We ran r2SCAN+rVV10 on the reaction O-H* + SiH4 → O-SiH3* + H2 on methylated amorphous SiO2 (a model of SiOCH), with 2.8 Si-CH3 and 1.4 OH per nm² (1.45 nm² cell) (remark: this method missed its lab check on barriers; one patch of a glass that a learned potential made; the slab may have a lower form) and found that its activation barrier relative to the adsorbed state is 1.61 eV and its transition-state energy relative to the separated reactants is 1.33 eV.